Calculated properties

| Formula | Symmetry | Theory | Modulus of rigidity (G) [GPa] | Young modulus [GPa] | Poisson ratio | ρ [g/cm3] | Bulk modulus of elasticity [GPa] | AU |
|---|---|---|---|---|---|---|---|---|
| Sr3GeP4 | Pnma | r2SCAN+rVV10 | 29.8 | 73.9 | 0.24 | 3.83 | 47.2 | 0.30 |
| Y5Ru2 | C2/c | DFT-r2SCAN | 27.0 | 70.7 | 0.31 | 5.88 | 62.0 | 0.38 |